Compound & Space group & Functional & Electronic DOS in a window of about ±0.4 eV centered on the Fermi energy [states/eV per atom] \\
\hline
WMoCrC3 & Amm2 & LAK & 0.233 \\